optB86b-vdW run on rhombohedral AsCdCs4P in No. 160 finished: cell volume per atom = 45.3 A^3/atom
PBEsol run on trigonal C5Si4Sn in No. 156 finished: elastic modulus C13 = 61.97 GPa, elastic modulus C33 = 489.3 GPa, elastic modulus C44 = 126.0 GPa